Calculated properties

Crystal & Space group & Case & Method & Remark & Result \\
\hline
monoclinic Mg4CdCuO6 & P2/m & neutral vacancy on the O sublattice (site 3 of 4), 24-atom cell & PBE+D3 & doubtful: the moment doesn't fit the electron count, so bands are partly filled on this k-mesh & calculated widest band gap in the vicinity of the Fermi level 0.294 eV; calculated HOMO-LUMO gap 0.000 eV \\
monoclinic MgIn2Sb(010) surface & Cm & 6.2 Å film & SevenNet-0 (machine-learned potential) & - & surface energy per unit area 0.27 J/m² \\